Simulation summary

Within r2SCAN ΔSCF on r2SCAN+rVV10 geometries, a Cl atom (bonded to Hf of the surface) of reacted NbCl5 (split into Cl4Nb (on Hf and O) and Cl (on Hf)) on clean (-111) face of HfO2 in the monoclinic phase (adsorbed at an areal density of 0.76/nm²) (remark: not checked against measurements; other products may be lower) is found to have a Cl 2p3/2 core-electron binding-energy shift relative to molecular NbCl5 in the gas phase, Cl bound to Nb, mean over 5 atoms of -3.19 eV, a ΔBE_i(Cl 2p3/2) vs. gas-phase NbCl5 (Cl bonded to Nb), mean over 5 such atoms of -2.44 eV and a CLS_FS of Cl 2p3/2 with respect to Cl bonded to Nb in gaseous NbCl5, a mean over 5 such atoms of -0.75 eV.